compound & symmetry & case & method & remark & result \\
\hline
YScAu$_{2}$Ge$_{2}$ & P3m1 & - & DFT-r2SCAN & doubtful: the average over energy may be far from the value at the Fermi level itself, and can even change the other way & electronic density of states near the Fermi level (within about 0.2 eV) 0.335 states/eV per atom \\
Ru$_{2}$BiO$_{6}$ & P-31m & - & LAK & doubtful: the average over energy may be far from the value at the Fermi level itself, and can even change the other way & electronic density of states near the Fermi level (within about 0.2 eV) 0.807 states/eV per atom \\
Rh$_{4}$CuAl$_{3}$ & R-3m & +1% uniaxial deformation along [1-100], cell otherwise fixed & DFT-PBEsol & - & electronic density of states near the Fermi level (within about 0.2 eV) 0.372 states/eV per atom; E(ε) − E(0) 1.385 meV atom⁻¹; σ$_{uniaxial}$ (tensile > 0) 3.505 GPa \\
MoRuCo & Amm2 & (001) plane strained biaxially by +1%, remaining dimensions unchanged & DFT-r2SCAN & - & electronic density of states near the Fermi level (within about 0.2 eV) 0.969 states/eV per atom; E(ε) − E(0) 5.253 meV atom⁻¹; ⟨σ$_{∥}$⟩ (tension positive) 6.502 GPa \\
Cr$_{2}$FeGaN & P4/mmm & (001) plane strained biaxially by +2.4%, remaining dimensions unchanged & rMS-RPBEl & doubtful & electronic density of states near the Fermi level (within about 0.2 eV) 0.730 states/eV per atom; spin polarization ratio near the Fermi energy -36.26 %; maximum local spin moment 2.356 Bohr magnetons; E(ε) − E(0) 15.99 meV atom⁻¹; ⟨σ$_{∥}$⟩ (tension positive) 7.711 GPa \\
HfZr$_{4}$Ag & P4/mmm & - & DFT (LDA) & - & electronic density of states near the Fermi level (within about 0.2 eV) 0.997 states/eV per atom \\
Fe$_{2}$ZnSi & P4/mmm & +1.5% uniaxial deformation along [001] & DFT (LDA) & - & electronic density of states near the Fermi level (within about 0.2 eV) 0.950 states/eV per atom; Fermi-surface average of v$_{F}$ 2.756 10⁵ m/s; spin polarization ratio near the Fermi energy -61.10 %; maximum local spin moment 0.657 Bohr magnetons; E$_{MCA}$ (positive: easy axis, negative: easy plane) 0.028 meV atom⁻¹; magnetocrystalline anisotropy constant K (K > 0 for an easy axis) 0.412 MJ/m³ \\
L21 TiFe$_{2}$Al & - & - & GAM & doubtful & electronic density of states near the Fermi level (within about 0.2 eV) 1.235 states/eV per atom; Fermi-surface average of v$_{F}$ 2.045 10⁵ m/s; spin polarization ratio near the Fermi energy -54.51 %; maximum local spin moment 2.445 Bohr magnetons \\